GGA-PBEsol run on lithium magnesium nitride Li4MgN2 (R-3m) finished: enthalpy of formation = -0.42 eV atom⁻¹